[DFT-PBEsol] rhombohedral Pt3Ni4 in R-3m, #166, Ir(Pt) defect (next to 3 Ni and 9 Pt), 8.33% Ir doping: DOS within ~0.4 eV of EF = 1.491 states/eV per atom, DOS spin polarization near EF = -45.84 %, total magnetization of the cell = 12.69 Bohr magnetons, maximum spin magnetic moment on a single atom = 0.733 Bohr magnetons
[DFT (LDA)] rhombohedral Sb2Te3, Y(Sb) defect, 1 out of 14 (remark: doubtful: it includes the strain energy of another functional's geometry): substitution energy E_sub = -2.95 eV
[DFT-HSE06] K2UO4 in I4/mmm, (001) surface, 6.6 Å film: calculated band gap Eg = 4.02 eV
[DFT-HSE06] cubic ZrIrCoZn in F-43m, #216, (1 1 0)-oriented surface, thickness t = 4.3 Å: DOS within ~0.2 eV of EF = 0.472 states/eV per atom
[DFT-PBEsol] delta-Al3Ni2, Cr(Ni) defect, 1 out of 12: lattice parameter a = 4.020 angstrom, cell parameter along the c axis = 4.896 angstrom, mean dopant-site bond length (CN = 11) = 2.571 angstrom, relative change in volume per atom = 1.630 %
[optB86b-vdW] rhombohedral Bi2Se3, substitutional Al impurity at the Bi site, 1 of 14 replaced: calculated maximum bandgap in the neighbourhood of the Fermi energy = 0.622 eV, calculated E_gap (HOMO-LUMO) = 0.622 eV [experiment: undoped Bi2Se3 (rhombohedral, R-3m): band gap 0.3 eV (single crystal)]
[DFT-r2SCAN] trigonal Ba5Ta2Nb2O15 in P3m1, #156: volumetric mass density = 7.080 g/cc, avg. NN distance rNN = 2.097 angstrom, lattice parameter a = 5.808 angstrom, cell parameter along the c axis = 11.84 angstrom, mean bond length at the Ta site for 3-fold coordination = 1.901 angstrom, mean bond length at the Nb site for 3-fold coordination = 1.896 angstrom
[SevenNet-l3i5 (machine-learned potential)] tetragonal K2PdF4 in P4/mmm, #123, Cl(F) defect, 1 out of 16: substitution energy E_sub = 1.57 eV
[MACE-MPA-0 (machine-learned potential)] tetragonal ScMo2Al4 in I4/mmm, #139: C44 = 48.87 GPa, Poisson's ratio (Voigt–Reuss–Hill average) = 0.275, longitudinal acoustic velocity (polycrystalline average) = 6.555 km/s, vt (polycrystal) = 3.649 km/s, Debye temperature from elastic wave velocities = 472.2 K
[sX-LDA] trigonal MgPb2SSe2 in P3m1, #156, (11-20)-oriented surface, thickness t = 8.2 Å: calculated Eg^dir = 2.062 eV
[SevenNet-l3i5 (machine-learned potential)] Hf3Pd4 in R-3, neutral Hf-on-Pd antisite (14-fold site), 28-atom cell, Hf-rich: E_f = 0.39 eV
[r²SCAN+rVV10] monoclinic Ge2Sb2SeTe4 in Cm, #8, Cd(Sb) defect (next to 2 Se and 4 Te), 1 out of 8: substitution energy E_sub = -0.58 eV
[DFT (LDA)] triclinic Ge6SSe4Te in P1, #1, neutral V(Ge) defect (site 6 of 6), 24-atom supercell, referenced to the pure elements (remark: doubtful: it includes the strain energy of another functional's geometry): E_f = 0.60 eV
[DFT-r2SCAN] orthorhombic Ti2Ir2SiGe in Pmn2_1, #31: volumetric mass density = 10.82 g/cc, avg. NN distance rNN = 2.501 angstrom, lattice parameter a = 3.895 angstrom, length of lattice vector b = 6.285 angstrom, cell parameter along the c axis = 7.280 angstrom, mean bond length at the Si site for 9-fold coordination = 2.572 angstrom
[DFT-r2SCAN] orthorhombic TaNb7P8 in Cmm2, #35, neutral Ta(Nb) defect (site 3 of 4), periodic cell with 32 atoms: average outward breathing displacement of the defect's nearest neighbours = -0.004 angstrom, largest displacement of a host atom = 0.006 angstrom
[BEEF-vdW] monoclinic Li2Cu2TeO6 in C2/m, #12: maximum spin magnetic moment on a single atom = 0.551 Bohr magnetons
[vdW-DF-cx] monoclinic Hf3CuGa3 in C2/m, #12: DOS within ~0.4 eV of EF = 0.570 states/eV per atom
[DFT-r2SCAN] tetragonal NiPd3Si4 in I4mm, #107: enthalpy of formation = -0.41 eV atom⁻¹
[revTPSS] monoclinic MnBeTe2 in Cm, #8 (remark: not the ground state; doubtful: it includes the strain energy of another functional's geometry): enthalpy of formation = -0.17 eV atom⁻¹
[DFT-PBEsol] Zr3Ti2N5 in I4/mmm, neutral Zr vacancy (site 1 of 2), 50-atom cell: DOS within ~0.4 eV of EF = 0.356 states/eV per atom
[PBEsol+D3(BJ)] orthorhombic Ag2SiTe3 in Imm2, #44, (0 1 0)-oriented surface, thickness t = 19.4 Å (remark: doubtful: it includes the strain energy of another functional's geometry): surface formation energy = 0.42 J/m2
[DFT-r2SCAN] tetragonal Al2Te3 in I4_1md, #109: enthalpy of formation = -0.54 eV atom⁻¹ [experiment: Al2Te3 (phase not stated): formation enthalpy -78 kcal/mol (298 K, combustion microbomb calorimetry)]
[DFT-r2SCAN] trigonal In5AlN5As in P3m1, #156, Zn(Al) defect, 1 out of 4: lattice parameter a = 3.562 angstrom, cell parameter along the c axis = 17.95 angstrom, mean dopant-site bond length (CN = 4) = 2.204 angstrom, relative change in volume per atom = 0.325 %
[DFT-r2SCAN] monoclinic KICl2 in C2/c, #15, (0 0 1)-oriented surface, thickness t = 8.7 Å: electron affinity (EA) = 3.93 eV
[DFT-r2SCAN] cubic YHfCo4 in F-43m, #216: DOS within ~0.4 eV of EF = 0.779 states/eV per atom, DOS spin polarization near EF = -35.33 %, maximum spin magnetic moment on a single atom = 1.292 Bohr magnetons
[DFT-HSE06] rhombohedral BaMoF6 in R-3m, #166, (11-20)-oriented surface, thickness t = 3.7 Å: electron affinity (EA) = 4.14 eV
[DFT-r2SCAN] Hf3CoNi2Al3 in P-62m: enthalpy of formation = -0.61 eV atom⁻¹
[DFT-PBEsol] tetragonal Ta5W4Cu in P4/mmm, #123: DOS within ~0.2 eV of EF = 0.799 states/eV per atom
[MACE-MPA-0 (machine-learned potential)] monoclinic Ba8Au2AgP in P2/m, #10, neutral N(i) defect, 24-atom supercell, referenced to the pure elements: E_f = -0.70 eV
[DFT-PBEsol] La2Au4Ga3Si in C222, Cu substituting for Au (site 1 of 3), 1 in 12 (remark: doubtful: it relaxed to a cell whose proportions differ from the given one's by over 8%): substitution energy E_sub = 0.63 eV
[DFT-r2SCAN] rhombohedral Sc3In3TiSe8 in R-3m, #166: lattice parameter a = 7.692 angstrom, cell parameter along the c axis = 22.79 angstrom
[HSE06+D3(BJ)] Sn4S5SeTe2 in Pm, Sb substituting for S (site 3 of 5), 1 in 10: DOS within ~0.4 eV of EF = 0.161 states/eV per atom